Simulation summary

transition-state theory on r²SCAN+rVV10 with RPBE's prefactor gives an isolated Mn adatom at a close-packed step edge of Ni(100) (remark: this method missed its lab check on barriers) a step-down hop rate per path at 25 °C of 3.9e-05 s⁻¹, a step-down hop rate per path at 100 °C of 0.10 s⁻¹, a step-down hop rate per path at 250 °C of 780 s⁻¹ and a step-down hop rate per path at 400 °C of 110000 s⁻¹.
transition-state theory on r²SCAN+rVV10 predicts that a single Cr adatom at a triangular-microfacet step edge (B step) on the (111) face of Ir (remark: this method missed its lab check on barriers; the search for paths was incomplete; a saddle lies slightly off the traced path) has a step-down hop rate per path at 25 °C of 150000 s⁻¹, a step-down hop rate per path at 100 °C of 4.1e+06 s⁻¹, a step-down hop rate per path at 250 °C of 1.8e+08 s⁻¹ and a step-down hop rate per path at 400 °C of 1.4e+09 s⁻¹.